With HISS, we obtain for a Si vacancy with N in place of C beside it near the interface of nitrided SiO2 on the polar faces of 4H-SiC (3.2 Å into the 4H-SiC from interface 1, the Si face, (0001), of 4H-SiC against nitrided SiO2) (remark: one site in one model; the defect moves or rebonds away from this site; its rebonding leaves an atom further out short of a bond; a broken-symmetry spin state; the same calculation in HSE06 missed its lab check) an ε(+2/0) − E$_{VBM}$, 4H-SiC of 0.66 eV.